At the RPBE on r2SCAN geometries level, vacancy-mediated migration of Cr in trigonal Ta₂C (ditantalum carbide) in P-3m1, No. 164 (occupying the Ta lattice site, associated with a missing Ta atom) (remark: not checked against measurements) shows a vacancy–solute binding energy, positive for attraction of 0.23 eV.

According to DFT-r2SCAN, vacancy-mediated migration of Fe in cubic TiC (titanium(IV) carbide) in Fm-3m, No. 225 (occupying the C lattice site, associated with a missing C atom) (remark: not checked against measurements) has a vacancy–solute binding energy, positive for attraction of 0.11 eV.

According to DFT-r2SCAN, Pd migration by the vacancy mechanism in OsAl in Pm-3m (on Os's site, paired with a vacancy of Os) (remark: not checked against measurements) has a vacancy–solute binding energy, positive for attraction of 0.22 eV.

According to PBEsol on r2SCAN geometries, La migration by the vacancy mechanism in W2C in P-31m (on W's site, paired with a vacancy of W) (remark: not checked against measurements) has a vacancy–solute binding energy, positive for attraction of 2.38 eV.